DFT results

Q: What does RPBE + harmonic transition-state theory on rescaled rev-vdW-DF2 geometries and vibrations give for inward transport of nitrogen atoms at the (110)-oriented tungsten surface (the most weakly bound atom of an adsorbed layer of 5.3 N atoms/nm² (3 per cell), with the others left on the surface, from its most stable site on the surface to that up to 2.15 Å deep) (remark: not checked against measurements)?
A: The rate constant at 200 °C expressed as log₁₀(k/s⁻¹) is -16.9, the rate constant at 300 °C expressed as log₁₀(k/s⁻¹) is -11.8 and the rate constant at 400 °C expressed as log₁₀(k/s⁻¹) is -8.2.

Task: estimate the transition-state theory on ωB97M-V//PBE0-D3(BJ) with Lindemann falloff result for the gas-phase reaction PtO2 → Pt + O2 (remark: this method missed its lab check on main-group rates; unsure, as CCSD(T) disagrees; spin-contaminated).
Answer: log10 of the first-order rate constant in s⁻¹ at 300 °C under 100 Pa of N$_2$ -20.1